Formula  Symmetry  Case  Method  Density of states within about 0.4 eV of the Fermi level [states/eV per atom]
orthorhombic Si8Ta7Zr  Pmmm  -  DFT (LDA)  0.439
AuCuSn2  P3m1  +2% uniaxial strain along [0001]  DFT (PBEsol)  0.334